Computed values

We ran PET-MAD-S 1.6 (machine-learned potential) on TaVWRu (P4mm) (-3% uniaxial strain along [110]) and found that its E_strain is 10.75 meV per atom and its uniaxial stress (tension positive) is -7.535 GPa. We ran MACE-MPA-0 (machine-learned potential) on Nb2VMn3 (P4/mmm) (+3% biaxial strain in the (110) plane, other dimensions held) and found that its E_strain is 34.97 meV per atom and its average in-plane stress (tensile positive) is 12.27 GPa. We ran r2SCAN meta-GGA on ordered K1.5Na0.5Mo0.5W0.5O4 (P3m1) (+1% uniaxial strain along [11-20], other dimensions held) and found that its E_strain is 0.268 meV per atom and its uniaxial stress (tension positive) is 0.503 GPa. We ran PET-OMAD-S (machine-learned potential) on B-tantalum pentoxide (-1% biaxial strain in the (001) plane) and found that its E_strain is 1.913 meV per atom and its average in-plane stress (tensile positive) is -2.620 GPa. When HfSnO4 (Cmmm) (-4.5% biaxial strain in the (001) plane, other dimensions held) is calculated with r2SCAN meta-GGA, the E_strain is 84.26 meV per atom and the average in-plane stress (tensile positive) is -26.59 GPa. We ran r2SCAN+D3(BJ) on MgSnO3 (P21/m) (+3% biaxial strain in the (001) plane) and found that its E_strain is 10.18 meV per atom and its average in-plane stress (tensile positive) is 3.896 GPa. We ran SevenNet-0 (machine-learned potential) on InGa3NAs3 (Pm) (+3% biaxial strain in the (010) plane, other dimensions held) and found that its E_strain is 13.29 meV per atom and its average in-plane stress (tensile positive) is 3.061 GPa. When Li4AgCl5 (R3m) (-2% uniaxial strain along [1-100]) is calculated with PET-MAD-S 1.6 (machine-learned potential), the E_strain is 0.565 meV per atom and the uniaxial stress (tension positive) is -0.388 GPa. We ran r2SCAN meta-GGA on ordered LiSe0.75S0.25 (P3m1) (+5.4% shear strain between [0001] and [11-20]) and found that its E_strain is 1.195 meV per atom and its shear stress is 0.371 GPa. We ran r2SCAN-L on GeSi3 (P-6m2) (-3% biaxial strain in the (0001) plane) and found that its E_strain is 27.69 meV per atom and its average in-plane stress (tensile positive) is -7.235 GPa. We ran SevenNet-0 (machine-learned potential) on strontium zinc oxide (R-3m) (+1.2% biaxial strain in the (0001) plane) and found that its E_strain is 1.329 meV per atom and its average in-plane stress (tensile positive) is 0.888 GPa. We ran WC on alpha-beryllium oxide (-1.5% uniaxial strain along [0001]) and found that its E_strain is 2.298 meV per atom and its uniaxial stress (tension positive) is -6.688 GPa. When h-boron nitride (P63/mmc) (-0.75% uniaxial strain along [1-100]) is calculated with r2SCAN+rVV10, the E_strain is 1.383 meV per atom and the uniaxial stress (tension positive) is -6.711 GPa. We ran SOGGA on silver aluminum sulfide (P3m1) (-2.4% biaxial strain in the (11-20) plane) and found that its E_strain is 11.83 meV per atom and its average in-plane stress (tensile positive) is -4.389 GPa. We ran GFN1-xTB (tight binding) on SnPb4SeTe4 (C2/m) (+1% uniaxial strain along [001]) and found that its E_strain is 0.422 meV per atom and its uniaxial stress (tension positive) is 0.493 GPa. When CsPb2F5 (I4/mmm) (+1.6% uniaxial strain along [100]) is calculated with PET-MAD-S 1.6+D3(BJ) (machine-learned potential), the E_strain is 1.028 meV per atom and the uniaxial stress (tension positive) is 1.100 GPa.